initially bare Ge(100), with buckled dimers (p(2×2)), then modified (added Br: 1.6 per nm²), recoil ejection of Br from the surface, kick along the outward normal to the Br atom, which has 1 Br-Ge bond to the surface and is outermost, 1.28 nm² cell at 0 K; r²SCAN molecular dynamics (remark: not checked against measurements); estimated outward translational energy of the desorbed Br atom after a recoil of 3.845 eV: 0.08 eV; estimated outward translational energy of the desorbed Br atom after a recoil of 4.91 eV: 1.33 eV